Simulation summary

Compound; Space group; Case; Method; Remark; Work function [eV]
AlCuIrNb(110); No. 216; d_slab = 8.7 Å; DFT-r2SCAN; -; 4.55
InZnRhSr(11-20); No. 160; d_slab = 6.6 Å; DFT-HSE06; -; 3.38
Ca2Ni2Ge; -; (100) film, about 9 Å thick (on the ordered crystal's own axes), with Ba for the outermost Ca; vdW-DF-cx; -; 0.46
Al5Rh4Ta(110); No. 123; d_slab = 6.2 Å; DFT-PBEsol; -; 4.68
ZrCr2S4(001); No. 12; d_slab = 16.2 Å; DFT-PBEsol; -; 4.46
CuHf4P(101); No. 124; d_slab = 4.0 Å; DFT-PBEsol; -; 3.75
CoRh4Ir5(101); No. 123; d_slab = 10.6 Å; DFT-PBEsol; -; 4.86
WRhPtNi; I-4m2; (100) surface, 9.5 Å film; DFT-PBEsol; -; 5.16
AlIrLa(010); No. 62; d_slab = 6.4 Å; DFT-HSE06; -; 3.17
Sn2AuPdLa(100); No. 129; d_slab = 6.9 Å; DFT-HSE06; -; 4.06
Zn4Ba3Ge2(110); No. 12; d_slab = 16.5 Å; DFT-r2SCAN; -; 3.09
MgHf2Ni2; P4/mbm; (100) surface, 14.4 Å film; DFT-r2SCAN; -; 3.86
Sc4GeS3(100); No. 139; d_slab = 5.2 Å; DFT-HSE06; doubtful; 3.26
Ga2Cu3Mg(10-10); No. 194; d_slab = 7.2 Å; r²SCAN+rVV10; -; 4.40
HfTi4C2N3; C2/m; (001) surface, 4.8 Å film; DFT-HSE06; -; 3.93
Sn2InPd2RhY3(110); No. 38; d_slab = 7.1 Å; vdW-DF3-opt2; -; 3.71
WTa(100); No. 2; d_slab = 10.5 Å; mBEEF; -; 3.91
AlMn3V2(110); No. 123; d_slab = 8.1 Å; DFT-r2SCAN; doubtful; 4.58
MnCuSrTe3(010); No. 11; d_slab = 8.3 Å; HISS; -; 5.00
ZrHf2Sc3N6(010); No. 12; d_slab = 4.8 Å; DFT-r2SCAN; -; 2.87
BaZnInGa2; Imm2; (010) surface, 11.3 Å film; DFT-HSE06; -; 3.52
Sc2Y2Ge2N(100); No. 139; d_slab = 6.4 Å; DFT (LDA); -; 3.52
LaPtGe2; Cmcm; (001) surface, 11.0 Å film; DFT-HSE06; -; 3.88
TiNaCs2Cl6; -; (110) surface slab, thickness t ≈ 11 Å; DFT-PBEsol; -; 3.89
In6Ti5(001); No. 71; d_slab = 6.6 Å; r²SCAN+D3(BJ); -; 4.04
Ta6Fe7; R-3m; (10-11) surface, 4.1 Å film; DFT-PBEsol; -; 4.15
In4RuLa(001); No. 51; d_slab = 14.8 Å; DFT-PBEsol; -; 3.39
Ni3Fe2Mn(100); No. 12; d_slab = 3.7 Å; DFT (LDA); -; 4.21
NbSn; Cmcm; (001) surface, 11.1 Å film; DFT-r2SCAN; -; 3.68
NiPdCa3(010); No. 11; d_slab = 6.2 Å; DFT-PBEsol; -; 2.78
NbTi2Si6(001); No. 21; d_slab = 13.1 Å; rev-vdW-DF2; -; 4.00
BiPt2Y2(100); No. 127; d_slab = 7.9 Å; DFT-HSE06; -; 3.37